* InGaAsSb (space group R3m): GGA-PBEsol near-Fermi-level density of states (DOS, window half-width ≈ 0.2 eV) 0.112 states/eV per atom
* Ag2GeS3 (space group Cmc21), (100) slab, 11.7 Å slab: PBEsol+D3(BJ) EA 4.5 eV
* indium nitride (space group F-43m), V_In^{0} center, In-rich case, periodic cell with 32 atoms: SCAN (remark: doubtful: it includes the strain energy of another functional's geometry) ΔEf 6.2 eV
* Ge5SiN8 (space group Pm), Bi_Ge center (site 1 of 5), 1/10 substitution: GGA-PBE (remark: doubtful: it includes the strain energy of another functional's geometry) ΔE_sub 4.3 eV
* Ti3CN2 (space group Immm), (001) slab, 4.5 Å slab: WC (remark: doubtful: it includes the strain energy of another functional's geometry) E_surf 3.2 J/m²
* SrMgSeTe (space group R3m), (11-20) slab, 4.3 Å slab: GGA-PBE calculated direct band gap 2.108 eV
* tetragonal LaC2 (space group I4/mmm), (001) surface, 9.8 Å film: DFT-LDA workfunction 4.3 eV
* SnSi3CGe3 (space group P3m1), neutral C-on-Si antisite (site 1 of 3), 32-atom cell: GGA-PBEsol mean radial displacement of the defect's first coordination shell (positive outward) -0.263 Å, greatest distance moved by any host atom 0.299 Å
* strontianite (SrCO3) (space group Pnma), (001) surface, 16.8 Å film: CHGNet 0.3.0 (machine-learned potential) E_surf 0.4 J/m²
* SnGeO4 (space group P21/c): rigid-ion Morse (force field) mean atomic volume 11 Å³ per atom
* NiPdGe2 (space group Pmn21): PET-OMat-S (machine-learned potential) (remark: without LO-TO splitting) highest phonon wavenumber at q = 0 (without LO–TO splitting) 254 1/cm
* TaNbN2 (space group P-6m2): LAK near-Fermi-level density of states (DOS, window half-width ≈ 0.4 eV) 0.055 states/eV per atom
* Zn6S2Se3Te (space group Pm), V_Zn^{0} center (site 1 of 6), simulation box of 24 atoms: r2SCAN meta-GGA mean radial displacement of the defect's first coordination shell (positive outward) -0.102 Å, greatest distance moved by any host atom 0.238 Å
* TiPtSi (space group F-43m), Ti_Pt^{0} center, simulation box of 24 atoms: r2SCAN meta-GGA (remark: doubtful) M_tot per cell 4 Bohr magnetons
* BaSrZn2O2S2 (space group Amm2): optB88-vdW mean atomic volume 19 Å³ per atom
* Sr2CaHg3 (space group P-3m1): GGA-PBEsol E_form -0.6 eV atom⁻¹